Calculated properties

At the DFT (PBEsol) level, ordered Ba₀.₂Ca₀.₈Te (C2/m) shows an enthalpy of formation of -1.7 eV/atom.
At the HSE06 hybrid DFT level, WPd₂Ag (P4/mmm) shows an incompressibility of 176 GPa.
At the RPA@r²SCAN level, MgK₂ZnH₂F₄ (I4/mmm) (remark: doubtful: the cell and its end members may not have kept one structure) shows a mixing enthalpy with respect to Fm3̄m MgK₂ZnF₆ and Fm3̄m MgK₂ZnH₆ of -31.49 meV/atom.
At the r²SCAN+rVV10 level, Li2ReBr2Cl4 (P-1) (remark: not the ground state) shows an average volume per atom of 23 A^3/atom.